Simulation summary

hybrid DFT (HSE06) gives the S_{C}-Hᵢ complex in diamond (C) (charge 0, spin 1/2, about Cs symmetry, nucleus: C with 4 C at 1.54 to 1.57 Å, 2.8 Å from the atom with the most spin) a ¹³C hyperfine tensor eigenvalue with the smallest absolute value of 17.3 MHz, a ¹³C hyperfine principal value A2 (intermediate in magnitude) of 18.3 MHz, a largest-magnitude principal value of the ¹³C hyperfine tensor of 19.5 MHz and a core-polarization contribution to the ¹³C isotropic hyperfine coupling constant of 0.98 MHz.
hybrid DFT (HSE06) predicts that the O_{C}-Si_{C} complex in 4H-SiC (space group P6₃mc) (4H polytype, charge +1, spin 1/2, on the hexagonal site of C and the quasi-cubic site of C, about Cs symmetry, nucleus: C with 4 Si at 1.87 to 1.88 Å, 1.87 Å from the atom with the most spin) (remark: this charge is never the stable one) has a ¹³C hyperfine tensor eigenvalue with the smallest absolute value of 5.82 MHz, a ¹³C hyperfine principal value A2 (intermediate in magnitude) of 6.02 MHz, a largest-magnitude principal value of the ¹³C hyperfine tensor of 16.9 MHz and a core-polarization contribution to the ¹³C isotropic hyperfine coupling constant of -2.38 MHz.
hybrid DFT (HSE06) predicts that the C_{O}-Y_{Zr} complex in monoclinic ZrO₂ (charge +2, spin 1/2, on the O site with 3 Zr at a mean 2.09 Å, about C1 symmetry, nucleus: C with 2 O at 1.37 to 1.40 Å, 2 Zr at 2.31 to 2.54 Å and 1 Y at 2.67 Å, part of the defect and with the most spin) has a ¹³C hyperfine tensor eigenvalue with the smallest absolute value of 20.4 MHz, a ¹³C hyperfine principal value A2 (intermediate in magnitude) of 23.3 MHz, a largest-magnitude principal value of the ¹³C hyperfine tensor of 189 MHz and a core-polarization contribution to the ¹³C isotropic hyperfine coupling constant of -61.3 MHz.